gaseous BMe2I, name: iododimethylborane by ωB97M-V//ωB97X-D3(BJ) → weight of I-centered 5p orbitals in the vertical-ionization hole orbital 93 %, weight of C-centered 2p orbitals in the vertical-ionization hole orbital 5 %, rms radius of the hole orbital for vertical ionization 1.6 Å
gaseous InHI2, name: hydridodiiodoindium by ωB97M-V//ωB97X-D3(BJ) → weight of I-centered 5p orbitals in the vertical-ionization hole orbital 98 %, rms radius of the hole orbital for vertical ionization 2.1 Å
gaseous ZnClI, name: chloroiodozinc by ωB97M-V//ωB97X-D3(BJ) → weight of I-centered 5p orbitals in the vertical-ionization hole orbital 97 %, rms radius of the hole orbital for vertical ionization 1.6 Å
gaseous ScCl2I, name: dichloroiodoscandium by ωB97M-V//ωB97X-D3(BJ) → weight of I-centered 5p orbitals in the vertical-ionization hole orbital 90 %, weight of Cl-centered 3p orbitals in the vertical-ionization hole orbital 5 %, weight of Sc-centered 3d orbitals in the vertical-ionization hole orbital 4 %, rms radius of the hole orbital for vertical ionization 1.7 Å
gaseous ICN, name: cyanogen iodide by ωB97M-V//ωB97X-D3(BJ) → weight of I-centered 5p orbitals in the vertical-ionization hole orbital 79 %, weight of N-centered 2p orbitals in the vertical-ionization hole orbital 17 %, rms radius of the hole orbital for vertical ionization 1.8 Å
gaseous GeMeI2, name: diiodo(methyl)germanium by ωB97M-V//ωB97X-D3(BJ) → weight of I-centered 5p orbitals in the vertical-ionization hole orbital 36 %, weight of Ge-centered 4p orbitals in the vertical-ionization hole orbital 36 %, weight of Ge-centered 4s orbitals in the vertical-ionization hole orbital 15 %, weight of C-centered 2p orbitals in the vertical-ionization hole orbital 7 %, rms radius of the hole orbital for vertical ionization 2.2 Å
gaseous GeHI3, name: triiodogermane by ωB97M-V//ωB97X-D3(BJ) → weight of I-centered 5p orbitals in the vertical-ionization hole orbital 100 %, rms radius of the hole orbital for vertical ionization 2.4 Å
gaseous SeI3, name: selenium triiodide by ωB97M-V//ωB97X-D3(BJ) → weight of I-centered 5p orbitals in the vertical-ionization hole orbital 66 %, weight of Se-centered 4p orbitals in the vertical-ionization hole orbital 27 %, weight of Se-centered 4s orbitals in the vertical-ionization hole orbital 5 %, rms radius of the hole orbital for vertical ionization 2.6 Å
gaseous SiI(OMe), name: iodo(methoxo)silicon by ωB97M-V//ωB97X-D3(BJ) → weight of I-centered 5p orbitals in the vertical-ionization hole orbital 50 %, weight of Si-centered 3s orbitals in the vertical-ionization hole orbital 22 %, weight of Si-centered 3p orbitals in the vertical-ionization hole orbital 21 %, rms radius of the hole orbital for vertical ionization 2.1 Å
gaseous RhI, name: rhodium monoiodide by ωB97M-V//ωB97X-D3(BJ) → weight of I-centered 5p orbitals in the vertical-ionization hole orbital 83 %, weight of Rh-centered 4d orbitals in the vertical-ionization hole orbital 16 %, rms radius of the hole orbital for vertical ionization 1.8 Å
gaseous SiF2I2, name: difluorodiiodosilane by ωB97M-V//ωB97X-D3(BJ) → weight of I-centered 5p orbitals in the vertical-ionization hole orbital 99 %, rms radius of the hole orbital for vertical ionization 2.5 Å
gaseous IF, name: iodine monofluoride by ωB97M-V//ωB97X-D3(BJ) → weight of I-centered 5p orbitals in the vertical-ionization hole orbital 90 %, weight of F-centered 2p orbitals in the vertical-ionization hole orbital 9 %, rms radius of the hole orbital for vertical ionization 1.5 Å
gaseous CFClBrI, name: bromochlorofluoroiodomethane by ωB97M-V//ωB97X-D3(BJ) → weight of I-centered 5p orbitals in the vertical-ionization hole orbital 83 %, weight of Br-centered 4p orbitals in the vertical-ionization hole orbital 14 %, rms radius of the hole orbital for vertical ionization 1.9 Å
gaseous NOI, name: iodooxonitrogen by ωB97M-V//ωB97X-D3(BJ) → weight of I-centered 5p orbitals in the vertical-ionization hole orbital 96 %, rms radius of the hole orbital for vertical ionization 1.5 Å
gaseous CoI(CO)3, name: tricarbonyliodocobalt by ωB97M-V//ωB97X-D3(BJ) (remark: a ground state's spin is unsure; spin-contaminated) → weight of I-centered 5p orbitals in the vertical-ionization hole orbital 86 %, weight of Co-centered 3d orbitals in the vertical-ionization hole orbital 10 %, rms radius of the hole orbital for vertical ionization 1.7 Å
gaseous PbI4, name: lead tetraiodide by ωB97M-V//ωB97X-D3(BJ) → weight of I-centered 5p orbitals in the vertical-ionization hole orbital 99 %, rms radius of the hole orbital for vertical ionization 2.0 Å
gaseous COI2, name: diiodooxocarbon by ωB97M-V//ωB97X-D3(BJ) → weight of I-centered 5p orbitals in the vertical-ionization hole orbital 99 %, rms radius of the hole orbital for vertical ionization 2.3 Å
gaseous SiHFI2, name: fluorodiiodosilane by ωB97M-V//ωB97X-D3(BJ) → weight of I-centered 5p orbitals in the vertical-ionization hole orbital 99 %, rms radius of the hole orbital for vertical ionization 2.5 Å